Calculated properties

At the r²SCAN+rVV10 level, trigonal Zr₃S₄Te₂ [P-3m1] shows a calculated band gap of 0.00 eV.